Simulation summary

Vashishta (force field) predicts that low quartz (SiO₂) (+0.8% biaxial strain in the (0001) plane) has a strain energy per atom of 0.377 meV/atom and an average in-plane stress (tensile positive) of 0.590 GPa. LDA predicts that Y3In5N8 (Cmm2) (-2.4% biaxial strain in the (001) plane) has a strain energy per atom of 18.64 meV/atom and an average in-plane stress (tensile positive) of -9.590 GPa. PET-OMAD-S (machine-learned potential) predicts that pyrochlore Ti₂La₂O₇ (Fd-3m, cubic) (+3% uniaxial strain along [110], other dimensions held) has a strain energy per atom of 6.219 meV/atom and a stress along the uniaxial loading direction (positive for tension) of 4.438 GPa. PET-MAD-S 1.6 (machine-learned potential) gives RbNaLi2O2 (Pmn21) (+2.4% uniaxial strain along [001], other dimensions held) a strain energy per atom of 0.709 meV/atom and a stress along the uniaxial loading direction (positive for tension) of 0.591 GPa. rev-vdW-DF2 gives trigonal Te (P3221) (-1.6% biaxial strain in the (0001) plane) a strain energy per atom of 2.078 meV/atom and an average in-plane stress (tensile positive) of -0.627 GPa. GFN1-xTB (tight binding) gives α-Si₃N₄ (-2.4% biaxial strain in the (0001) plane) a strain energy per atom of 14.57 meV/atom and an average in-plane stress (tensile positive) of -8.584 GPa. PBEsol predicts that HfZrGe2O8 (P2) (-1% biaxial strain in the (100) plane) has a strain energy per atom of 1.605 meV/atom and an average in-plane stress (tensile positive) of -2.104 GPa. PET-OMat-S (machine-learned potential) gives berthierite (FeSb2S4) (Pnma) (-0.8% uniaxial strain along [100]) a strain energy per atom of 0.201 meV/atom and a stress along the uniaxial loading direction (positive for tension) of -0.405 GPa. PBE gives Ba2SnTiO6 (P4/mmm) (-0.5% biaxial strain in the (110) plane) a strain energy per atom of 0.806 meV/atom and an average in-plane stress (tensile positive) of -1.610 GPa. PBEsol predicts that Hg2STe (P-4m2) (+1.5% uniaxial strain along [001]) has a strain energy per atom of 0.475 meV/atom and a stress along the uniaxial loading direction (positive for tension) of 0.366 GPa. PBEsol predicts that In₂SiGeO₇ (Cm, monoclinic) (+0.8% uniaxial strain along [001]) has a strain energy per atom of 0.281 meV/atom and a stress along the uniaxial loading direction (positive for tension) of 1.064 GPa. PBEsol predicts that ordered Zr₀.₅Ti₀.₅O₂ (I-4m2, tetragonal) (-2% biaxial strain in the (001) plane) has a strain energy per atom of 8.446 meV/atom and an average in-plane stress (tensile positive) of -5.189 GPa. WC predicts that B₂NAs (P-4m2, tetragonal) (-0.5% uniaxial strain along [001]) has a strain energy per atom of 0.282 meV/atom and a stress along the uniaxial loading direction (positive for tension) of -1.923 GPa. PET-MAD-S 1.6+D3(BJ) (machine-learned potential) gives Cd4HgS5 (Imm2) (+2% biaxial strain in the (001) plane) a strain energy per atom of 2.008 meV/atom and an average in-plane stress (tensile positive) of 0.636 GPa. MACE-MPA-0 (machine-learned potential) gives GaMn₃N (Pm-3m, cubic) (+3.6% shear strain between [110] and [001]) a strain energy per atom of 3.577 meV/atom and a stress in shear of 2.882 GPa. PBE gives cadmium dolomite (CdMgC₂O₆) (+5.4% shear strain between [1-100] and [0001]) a strain energy per atom of 3.651 meV/atom and a stress in shear of 2.010 GPa.